[DFT (r2SCAN)] bcc Mo Σ3[11̄0](110)/(114) ATGB: nearest-neighbour Mo–Mo spacing (minimum) = 2.47 Å